[r2SCAN] YZnPO [R-3m]: misfit strain for the best symmetry-preserving match to Si(111) = 0.7 %, MCIA on the silicon (111) substrate for mismatch up to 2% = 13 Å², misfit strain ε on Si(111) (optimal simple match with symmetry preserved) = 0.7 %, misfit strain for the best simple lattice match to Si(111) = 0.7 %